DFT results

When an O atom (bonded to 2 In and 1 Ga; 2.54 Å from the defect) at interstitial H (charge +1; as a hydroxyl; nearest metals In at 2.6 Å, In at 2.7 Å, Ga at 2.8 Å, In at 2.8 Å and Ga at 2.9 Å) in indium gallium oxide (amorphous, 1 In per 1 Ga) is calculated with r2SCAN (remark: such values missed their lab check; a learned potential made the glass), the quadrupole coupling C_Q of ¹⁷O is 3.87 MHz and the field-gradient asymmetry η is 0.10.
When an O atom (bonded to 1 Ga and 2 Zn; 3.32 Å from the defect) at interstitial H (charge -1; as a hydroxyl; nearest metals Zn at 2.3 Å, Zn at 2.6 Å, Zn at 2.6 Å, In at 2.7 Å and Ga at 3.0 Å) in amorphous In-Ga-Zn oxide (In:Ga:Zn = 5:1:3) is calculated with LAK on r2SCAN geometries (remark: such values missed their lab check; a learned potential made the glass; it may ionize in a larger cell; metals trap two of the electrons, and in HSE06 such forms are almost never as stable as charge +1), the quadrupole coupling C_Q of ¹⁷O is -4.21 MHz.